α-cristobalite SiO2(101) surface with 4.9 single silanol groups/nm², reaction Ga-O-H* + GaMe3 → Ga-O-GaMe2* + CH4 (next cycle's ligand exchange; following O-H* + GaMe3 → O-GaMe2* + CH4 and then O-GaMe2* + H2O → O-GaMe(OH)* + CH4 and then O-GaMe(OH)* + H2O → O-Ga(OH)2* + CH4; the grafted Ga is bonded to one O and one OH of the surface), 1.63 nm² cell
functional: transition-state theory on rev-vdW-DF2//r2SCAN+rVV10
remark: r2SCAN+rVV10 missed its lab check on barriers; a higher saddle may lie on the way; a lower path may exist; the starting surface has a lower form
decadic logarithm of the unimolecular rate constant (s⁻¹) for reaction of the adsorbed complex at 300 °C: 6.3
decadic logarithm of the unimolecular rate constant (s⁻¹) for reaction of the adsorbed complex at 400 °C: 7.4